According to DFT-r2SCAN, PtBe4Al (P63mc) has a shear modulus G of 129 GPa and a modulus of elasticity of 307 GPa.
At the r2SCAN with the coupling to phonons level, Zr8Tc (C2/m, monoclinic) shows a Sommerfeld coefficient γ (r2SCAN, SOC-corrected where applicable) of 37.05 mJ/(mol K²).
According to r2SCAN+rVV10, 2H-MoS2 (P63/mmc) has a shear modulus G of 40 GPa and a modulus of elasticity of 97 GPa. When it is measured, the Young's modulus is 200 GPa (bulk, approximate).
At the DFT-HSE06 level, Na4CdP2 (Cc, monoclinic) shows a calculated bandgap energy of 1.23 eV.